We ran vdW-DF-C09 on Rb3CsS2 (P-4m2, no. 115) and found that its average electron effective mass is 0.32 mₑ.
When AlInCu2S2Se2 (P1, no. 1) (at 3 GPa) is calculated with DFT (r2SCAN), the average electron effective mass is 0.16 mₑ.
We ran DFT (PBEsol) on Al2TeO6 (P-31m, no. 162) (+3% biaxial strain in the (11-20) plane) and found that its average electron effective mass is 0.26 mₑ.
When Si2H2Cl4 (P21/c, no. 14) is calculated with rVV10 (remark: doubtful), the average electron effective mass is 1.77 mₑ.
We ran r²SCAN+D3(BJ) on C4H4N8 (P21/c, no. 14) (at 4 GPa) and found that its average electron effective mass is 1.33 mₑ.
When Pb4SnS2Te3 (I4mm, no. 107) is calculated with SCAN (remark: doubtful: the gap is so narrow that the bands may be inverted), the average electron effective mass is 0.30 mₑ.
We ran HSE06+D3 on CdMg2Cl6 (C2/m, no. 12) and found that its average electron effective mass is 0.49 mₑ.
We ran hybrid DFT (HSE06) on TaAl2LiO6 (R-3, no. 148) and found that its average electron effective mass is 1.55 mₑ.